Computed values

Task: estimate the PBEsol on HSE06 geometries result for an N vacancy (charge +1; 1.6 Å into the GaN from the interface at the Ga face (0001) of GaN; nearest its centre are Ga at 2.0 Å, Ga at 2.0 Å and Ga at 2.0 Å) in a stack of epitaxial Al0.25Ga0.75N on GaN(0001) with no misfit strain relaxation (remark: atoms' shifts narrowly missed their lab check; one small model of the interface; the alloy is an ordered stand-in).
Answer: mean initial-state Ga 2p core-electron binding energy shift (ΔCEBE) induced by the defect on 3 atoms lying 2.0 Å from its centre, the lower in value of 2 classes at that radius 0.91 eV, defect-induced initial-state Ga 2p binding-energy shift for one atom 2.0 Å from the defect center (higher-valued of 2 site types at that distance) 0.98 eV, defect-induced initial-state N 1s CLS of a single atom at 3.1 Å from the centre of the defect 0.47 eV, mean initial-state N 1s core-electron binding energy shift (ΔCEBE) induced by the defect on 8 atoms lying 3.2 Å from its centre, the lower in value of 2 classes at that radius 0.47 eV, defect-induced N 1s BE shift without final-state effects (mean of 3 atoms 3.2 Å from the defect center, higher signed value of the 2 site types there) 0.51 eV and defect-induced initial-state Ga 2p CLS of a single atom at 3.2 Å from the centre of the defect 0.33 eV